DFT results

Crystal, Symmetry, Case, Functional, Remark, Result
RbZr2OTe2, P-3m1, -, r²SCAN+rVV10, -, cell volume per atom 23.9 Å3/atom
(0 0 1)-oriented RbLi2Bi3Se3S3 surface, C2/m, -, r²SCAN+rVV10, -, ionization potential (semilocal DFT) 2.34 eV; semilocal electron affinity χ = E_vac − EC 0.78 eV
(11-20)-oriented intermetallic Sc2ZrWRu4 surface, R-3m, -, DFT (LDA), -, work function φ 4.44 eV
intermetallic Zr25Pd27Sn26, R3, -, DFT-r2SCAN, the magnetic order is undecided, largest atom-resolved magnetic moment 0.21 μ_B; net magnetization 0.00 T; modulus of the electron spin polarization P(EF) 0.00 %; energy advantage of parallel spin alignment over the best alternative arrangement -7.4 meV per magnetic atom
ordered Cd0.5Zn0.5Te0.75Se0.25, C2, -, r²SCAN+rVV10, -, magnetization M 0.00 μB per atom
nickel nitride (Ni3N), P6322, (11-21)-oriented surface, "BEEF-vdW, on RPBE's structures", -, H adsorption energy (BEEF-vdW) -0.74 eV
nickel thallium phosphide (Ni2TlP2), I4/mmm, (0 0 1)-oriented surface, RPBE, -, Ead of H using RPBE 0.37 eV; Ead of S using RPBE -0.17 eV; difference in energy of adsorption (H minus S) at the GGA-RPBE level 0.54 eV
Cs2Mg2RhSb3O12, P-1, -, DFT-HSE06, -, theoretical Eg (direct) 3.01 eV